Calculated properties

| compound | case | functional | remark | core-level Ga 2p binding-energy shift (relative to its element's mean in the defect-free film, mean over 18 sites where that is Ga) [eV] | core-level Ga 2p binding-energy shift (relative to its element's mean in the defect-free film, lowest of 18 sites where that is Ga) [eV] | core-level Ga 2p binding-energy shift (relative to its element's mean in the defect-free film, highest of 18 sites where that is Ga) [eV] |
|---|---|---|---|---|---|---|
| non-crystalline InGaZnO4 | metal with a share of the trapped electrons at interstitial H (charge -1; with two electrons trapped on metals) | HSE06 ΔSCF on r²SCAN geometries | not checked against measurements; a learned potential made the glass; without the cell's charged background, about 0.2 eV higher per unit of positive charge; some sites may ionize in a larger cell; some sites include a lasting rearrangement of the glass; most sites are probably less stable than at charge +1 | -0.59 | -1.12 | -0.17 |